[PBEsol+SOC] BaSrScTiO6 in No. 216: density of states within about 0.2 eV of the Fermi level = 0.612 states/eV per atom
[optB86b-vdW] yttrium indium aluminum nitride (YIn3AlN5) in No. 160: calculated band gap = 0.4 eV
[rev-vdW-DF2] C2ClNO in No. 2: volume = 17 Å³/atom
[PBEsol+D3] indium bismuth arsenide (In2BiAs) in No. 115: shear modulus (Hill average) = 17.25 GPa, Young's modulus (Hill average) = 46.22 GPa, elastic constant C11 = 74.89 GPa, elastic constant C12 = 29.50 GPa, elastic constant C13 = 39.95 GPa, elastic constant C33 = 64.45 GPa
[GAM] copper cadmium scandium telluride (CuCd2ScTe4) in No. 121: bulk modulus = 31 GPa
[rev-vdW-DF2] SnPt2SSe5 in No. 156: energy of formation = -0.4 eV/atom
[HSE06+D3] B2S2O9 in No. 5, external pressure of 3 GPa: calculated smallest direct gap = 9.781 eV, hole mass (harmonic mean over directions) = 2.245 m_e
[PBEsol] TiSiO4 in Pmmm: lowest optical phonon at the zone centre (negative if imaginary) = -128.4 cm⁻¹
[r²SCAN+D3(BJ)] VS2H in No. 160, +2% strain applied along the [1-100] axis: hole mass (harmonic mean over directions) = 2.054 m_e, energy relative to the unstrained cell = 3.200 meV/atom, uniaxial stress, positive in tension = 3.858 GPa
[vdW-DF2] OCl2 in No. 141, external pressure of 1 GPa: hole mass (harmonic mean over directions) = 1.688 m_e
[LAK] intermetallic TaMoW2Co8 in No. 156 (remark: doubtful: the average over energy may be far from the value at the Fermi level itself, and can even change the other way): density of states within about 0.4 eV of the Fermi level = 1.342 states/eV per atom
[PBEsol] cobalt nickel antimonide (CoNi6Sb) in No. 123, biaxially strained by +0.5% in the (110) plane: volume = 12 Å³/atom